WMoSe2Te2 (space group P-6m2), +2.4% biaxial strain in the (0001) plane; PW91 (remark: doubtful: the gap is so narrow that the bands may be inverted); hole mass (harmonic mean over directions) 0.595 m_e
YLuO3 (space group P3m1); GGA-PBE; hole mass (harmonic mean over directions) 0.892 m_e
cerium tin oxide (Ce3SnO8) (space group C2/m); r²SCAN (remark: doubtful); hole mass (harmonic mean over directions) 3.612 m_e
Zr3SiO8 (space group P-43m), +1.2% strain applied along the [110] axis; GLLB-SC (remark: doubtful); hole mass (harmonic mean over directions) 3.549 m_e
Pb2Cd4SeS5 (space group P3m1); GLLB-SC; hole mass (harmonic mean over directions) 1.345 m_e
lithium tantalum niobium oxide (Li2TaNbO6) (space group C2), [010] axis strained by +2%, remaining dimensions unchanged; GGA-PBE; hole mass (harmonic mean over directions) 1.530 m_e
magnesium cadmium oxide (Mg3Cd2O5) (space group I4/mmm), +2.4% equibiaxial strain in (100); LAK (remark: doubtful); hole mass (harmonic mean over directions) 0.708 m_e
BaFCl (space group P4/nmm), +1.5% equibiaxial strain in (001); GGA-PBEsol; hole mass (harmonic mean over directions) 1.415 m_e; energy relative to the unstrained cell 1.574 meV/atom; mean in-plane stress, positive in tension 0.853 GPa
barium titanium tin oxide (Ba3Ti2SnO9) (space group Pmm2); vdW-DF2 (remark: doubtful); hole mass (harmonic mean over directions) 1.401 m_e
titanium platinum nickel germanide (Ti3Pt2NiGe3) (space group I-4m2), +1.2% equibiaxial strain in (001); GGA-PBE; hole mass (harmonic mean over directions) 0.735 m_e; energy relative to the unstrained cell 2.354 meV/atom; mean in-plane stress, positive in tension 2.164 GPa
ScAl2GaO6 (space group R3); LDA (remark: doubtful); hole mass (harmonic mean over directions) 4.514 m_e
zirconium oxide (Zr8O13) (space group R-3); AM05; hole mass (harmonic mean over directions) 0.653 m_e
magnesium zinc tin oxide (MgZnSn2O6) (space group R3); r²SCAN; hole mass (harmonic mean over directions) 1.978 m_e
Ba2Na2H3F3 (space group P-4m2), at 12 GPa; GGA-PBEsol; hole mass (harmonic mean over directions) 1.302 m_e
barium tin hafnium oxide (BaSnHf2O6) (space group Amm2); GGA-PBEsol (remark: doubtful); hole mass (harmonic mean over directions) 3.175 m_e
InP3O9 (space group Cc), -0.8% equibiaxial strain in (001); GGA-PBE (remark: doubtful); hole mass (harmonic mean over directions) 3.071 m_e
SnGeSSe3 (space group P3m1); GLLB-SC; hole mass (harmonic mean over directions) 0.475 m_e
θ-Al2O3 (space group C2/m); GLLB-SC; hole mass (harmonic mean over directions) 5.706 m_e
SnSiO4 (space group F-43m); GGA-PBE (remark: doubtful); hole mass (harmonic mean over directions) 2.118 m_e
t-HfO2, +4.5% (001) biaxial strain, out-of-plane dimension fixed; AM05 (remark: doubtful); hole mass (harmonic mean over directions) 1.355 m_e
rubidium silver oxide (RbAg3O2) (space group P-3m1); GGA-PBEsol; hole mass (harmonic mean over directions) 0.752 m_e
GeSiN2O (space group Cc), -1.5% equibiaxial strain in (010); LDA (remark: doubtful); hole mass (harmonic mean over directions) 2.159 m_e
silver copper bromide (AgCuBr2) (space group P3m1), +0.5% equibiaxial strain in (0001); GGA-PBE; hole mass (harmonic mean over directions) 0.534 m_e; energy relative to the unstrained cell 0.142 meV/atom; mean in-plane stress, positive in tension 0.191 GPa
Ge2N2O (space group Cmc21), +0.5% equibiaxial strain in (001); GGA-PBEsol; hole mass (harmonic mean over directions) 1.581 m_e; energy relative to the unstrained cell 0.373 meV/atom; mean in-plane stress, positive in tension 1.043 GPa